## clean α-Al2O3(0001) surface, ordered monolayer of the thiol C7H8S (R-SH → RS* + H*, R = benzyl, H* on a surface anion), packing density 2.56 molecules/nm², 1 per supercell
rev-vdW-DF2 results
remark: this kind of calculation missed its lab check
film thickness from the topmost atom of the uncoated substrate to the topmost atom of the monolayer, ignoring hydrogen: 4.1 Å